Computed values

At the LAK level, an aluminum substitutional on germanium (site 1 of 2) in ZrHfGe₂O₈ (space group No. 119) (1/6 substitution) shows a largest local spin magnetic moment μ_spin of 0.156 Bohr magnetons. At the RPBE+D3 level, a nanosheet of SiS₂ (space group No. 137) (layer number N = 1) shows a calculated band gap of 1.77 eV. According to DFT-LDA, an Al₃CuPt(11-20) slab (space group No. 156) (d_slab = 4.2 Å) (remark: doubtful: it includes the strain energy of another functional's geometry) has a γ_surf of 1.64 J m⁻². According to r2SCAN meta-GGA, MoWMgCaO₈ (space group No. 82) (remark: doubtful: it includes the strain energy of another functional's geometry) has a Ca₂WMoO₈–Mg₂WMoO₈ mixing energy (C2 endmembers as reference) of 41.05 meV atom⁻¹. According to GGA-PBE, a ZnMn(110) slab (space group No. 221) (d_slab = 4.2 Å) (remark: not the ground state) has a net magnetization of 1.75 μ_B/atom. According to PBEsol+D3(BJ), CdMg₂Cl₆ (space group No. 162) has a VRH shear modulus G of 13.48 GPa, an isotropic Young's modulus in the Voigt–Reuss–Hill (VRH) scheme of 34.43 GPa, a highest Γ-point phonon frequency of the simulation cell of 322.2 cm⁻¹ and a ν (Hill average) of 0.277. According to PBE+U, an oxygen substitutional on fluorine (site 5 of 5) in AlCuK₄F₈ (space group No. 12) (with 6.25% oxygen) (remark: doubtful) has a calculated largest eigenvalue gap in the neighborhood of the Fermi level of 2.894 eV. At the r2SCAN meta-GGA level, a VTaN(100) slab (space group No. 129) (d_slab = 7.6 Å) (remark: doubtful: it includes the strain energy of another functional's geometry) shows a γ_surf of 3.27 J m⁻². At the DFT-LDA level, a neutral vacant silicon site (site 2 of 2) in SnSi₂Ge₃ (space group No. 156) (24-atom cell, chemical potentials of the pure elements) (remark: doubtful: it includes the strain energy of another functional's geometry) shows a defect formation enthalpy ΔHf of 2.26 eV. At the GGA-PBEsol level, a (11-20)-oriented slab of NiPdCo (~8 Å thick) shows a net magnetization of 0.96 μ_B/atom. At the r2SCAN meta-GGA level, a gallium substitutional on zinc in ZnCd₃S₂Se₂ (space group No. 156) (1/4 substitution) shows a ΔE_sub of 1.10 eV. At the HSE06 hybrid DFT level, a SnS₂(110) slab (space group No. 205) (d_slab = 4.5 Å) shows an electron affinity (EA) of 4.11 eV. When SnS2 (P-3m1) is measured, the electron affinity is 4.24 eV. At the r2SCAN meta-GGA level, VTi₂HfO₈ (space group No. 6) shows a largest local spin magnetic moment μ_spin of 0.783 Bohr magnetons. According to GGA-PBE, a tin substitutional on boron (4-fold site) in InB₂P₃ (space group No. 146) (with 25% tin) has an a-axis length of 6.467 Å, a c-axis length of 17.89 Å, an average bond length at the dopant site (4 nearest neighbors) of 2.683 Å and a lattice volume change on a per-atom basis of 11.09 %. According to r2SCAN meta-GGA, Ge3Si5 (space group Pm) has a calculated largest eigenvalue gap in the neighborhood of the Fermi level of 0.646 eV and a calculated gap between the highest occupied and lowest unoccupied levels of 0.646 eV. According to GGA-PBEsol, a substitutional magnesium impurity (site 1 of 2) in Ge (space group No. 194) (1/36 substitution) (remark: doubtful: the cells may differ in a second way, such as a distortion that only some of them made, so their differences needn't come from the stated change) has an a-axis length of 2.982 Å, a c-axis length of 9.610 Å, an average bond length at the dopant site (12 nearest neighbors) of 3.030 Å and a lattice volume change on a per-atom basis of 0.216 %.